When tetragonal RbMg4P2As (space group P4/mmm) is calculated with HSE06, the formation energy per atom is -0.74 eV atom⁻¹.